First-principles data

compound	system	method	remark	initial-state Ga 1s core-level shift (CLS) from the mean Ga binding energy in the defect-free film [eV]	initial-state Ga 1s core-level shift (CLS) from the same atom's binding energy in the pristine structure [eV]
amorphous InGaZnO4	Ga atom (neighbours O at 1.85, 1.86 and 1.97 Å; H at 1.55 Å; nearest metal Ga at 2.99 Å; 1.55 Å from the defect) at interstitial H (charge -1; as H on metal; nearest metals Ga at 1.6 Å, Zn at 2.9 Å, Ga at 3.2 Å, In at 3.2 Å and Ga at 3.3 Å)	r2SCAN	not checked against measurements; a learned potential made the glass; usually not the lowest form at this charge; without the cell's charged background, about 0.2 eV higher per unit of positive charge; with the core hole its sign may differ	-0.06	-0.30